Calculated properties

atomic H adsorbed on Co/Si-terminated CoSi(100) precovered with 3.8 CO per nm², 1.56 nm² cell | rev-vdW-DF2 | shortest bond from adsorbate H to surface Co 1.50 Å
Al(CH3CH(CH2)CH3)3Cl adsorbate on the (110) face of CoAl terminated by aluminum and cobalt | rev-vdW-DF2 | shortest bond from adsorbate H to surface Co 1.83 Å | shortest bond from adsorbate Cl to surface Co 2.33 Å | longest Al-C bond length within the adsorbate 2.07 Å | longest C-C bond length within the adsorbate 1.55 Å | longest C-H bond length within the adsorbate 1.16 Å | Al-Cl bond length within the adsorbate 2.38 Å
H2 adsorbed on Co/Si-terminated CoSi2(110) | rev-vdW-DF2 | shortest bond from adsorbate H to surface Co 1.65 Å | H-H bond length within the adsorbate 0.86 Å